First-principles data

LaTi₂Ga₂ (I4/mmm) (on the lattice of LaSc2Ga2) was studied in PBEsol+DMFT, where its maximum PM-phase persistent d-shell moment equals 0.661 μ_B, its largest instantaneous d-electron local moment equals 1.748 μ_B and its quasiparticle mass enhancement equals 1.544.